Computed values

rev-vdW-DF2 predicts that Pb_Mo (site 2 of 3) in intermetallic Nb₉Mo₇ (Pm-3m) (1 in 14) has an electronic density of states near the Fermi level (within about 0.4 eV) of 0.725 states/eV per atom. PBEsol gives Zn substituting for Mg in Mg3Y3PtPd2 (P31m) (1 in 9) an electronic density of states near the Fermi level (within about 0.4 eV) of 0.710 states/eV per atom. PBEsol gives neutral V_Ir (site 3 of 3) in intermetallic Mo₂CrIr₅ (Amm2) (32-atom cell) an electronic density of states near the Fermi level (within about 0.4 eV) of 0.767 states/eV per atom. HSE06 gives Ni_Rh in face-centered cubic elemental rhodium (1 in 27) an electronic density of states near the Fermi level (within about 0.4 eV) of 0.999 states/eV per atom. MS2 gives barium gallium tin antimonide (BaGaSnSb₃) (P2₁/m) an electronic density of states near the Fermi level (within about 0.4 eV) of 0.225 states/eV per atom. r²SCAN+rVV10 predicts that intermetallic Ni₄Pd (Immm) has an electronic density of states near the Fermi level (within about 0.4 eV) of 1.177 states/eV per atom, a spin polarization near the Fermi level of -75.40 % and a maximum spin magnetic moment on a single atom of 0.858 μ_B. r²SCAN+SOC gives neutral Cᵢ in zirconium tantalum carbide (Zr₃Ta₄C₇) (P1) (42-atom cell) an electronic density of states near the Fermi level (within about 0.4 eV) of 0.267 states/eV per atom. r²SCAN+rVV10 gives a neutral Co vacancy (site 1 of 4) in NbMoCo8Al2 (P3m1) (36-atom cell) an electronic density of states near the Fermi level (within about 0.4 eV) of 0.916 states/eV per atom, a spin polarization near the Fermi level of -38.72 %, a net spin magnetic moment per cell of 41.03 μ_B and a maximum spin magnetic moment on a single atom of 1.838 μ_B.